Within DFT-HSE06, the beryllium-germanium pair (Be_Al–Ge_Al) in wurtzite AlN (charge -1, spin 1/2, about Cs symmetry, nucleus: Ge with 4 N at 1.95 to 2.00 Å, part of the defect and with the most spin) (remark: this charge is never the stable one; the isotropic part lacks core polarization) is found to have a principal ⁷³Ge hyperfine value (smallest in size) of -486 MHz, a principal ⁷³Ge hyperfine value (middle in size) of -487 MHz and a principal ⁷³Ge hyperfine value (largest in size) of -513 MHz.

Within DFT-HSE06, a substitutional copper atom (Cu_Ge) in Ge-I (at the measured lattice, charge -2, spin 1/2, about Cs symmetry, nucleus: Ge with 4 Ge at 2.45 to 2.46 Å, 4.1 Å from the atom with the most spin, mean of 2 alike) (remark: probably depends on the cell's size; sensitive to the k-mesh; the isotropic part lacks core polarization) is found to have a principal ⁷³Ge hyperfine value (smallest in size) of -4.84 MHz, a principal ⁷³Ge hyperfine value (middle in size) of -5.04 MHz and a principal ⁷³Ge hyperfine value (largest in size) of -10.7 MHz.